Simulation summary

When an isolated Ir adatom on Ni(111) under 1.5% biaxial compressive strain is calculated with RPBE, the distance to the nearest Ni atom (at its lowest site) is 2.34 Å, the height above the clean surface's outermost atom (at its lowest site) is 1.86 Å, the Bader charge (at its lowest site) is -0.29 e, the magnitude of its Hirshfeld spin moment (at its lowest site) is 1.55 μB and the energy in the hcp hollow less that in the fcc hollow is 0.005 eV.